When CaSi7N10 [Pc, No. 7] is calculated with r2SCAN+rVV10, the energy of formation is -1.33 eV per atom.